Computed values

Compound; experiment; Method; Bulk modulus B [GPa]
face-centered cubic iridium; bulk modulus 355 GPa (fcc, 300 K); GFN1-xTB (tight binding); 211